Simulation summary

Na substituting for Ca (site 1 of 2) in Ca2Al3Si4 (P21) (1 in 8) was studied in SevenNet-l3i5 (machine-learned potential), where its substitution energy E_sub equals 1.18 eV.

Within r2SCAN meta-GGA, Bi incorporated on the Te sublattice in Sb1 Te1 U1 (P4/nmm, No. 129) (1-in-8 replacement) (remark: doubtful: it includes the strain energy of another functional's geometry) is found to have a substitution energy E_sub of 1.82 eV.

Al incorporated on the Si sublattice in S4 Sc5 Si1 (I4/m, No. 87) (1-in-4 replacement) was studied in r2SCAN meta-GGA, where its substitution energy E_sub equals 1.76 eV.

Within DFT (PBEsol), Cu incorporated on the Be sublattice in Be1 F4 Sr1 (P2_1/c, No. 14) (1-in-8 replacement) is found to have a substitution energy E_sub of 6.36 eV.